Computed values

According to r2SCAN, ScLaTeSe2 (space group Pnma) has a theoretical density of 5.49 g cm⁻³, a ΔE vs. competing phases of 32 meV atom⁻¹ and a cohesive energy (E_coh) of 5.04 eV/atom.
At the r²SCAN+rVV10 level, ReRuCl6 (space group R3) shows a theoretical density of 4.72 g cm⁻³, a ΔE vs. competing phases of 32 meV atom⁻¹ and a cohesive energy (E_coh) of 3.66 eV/atom.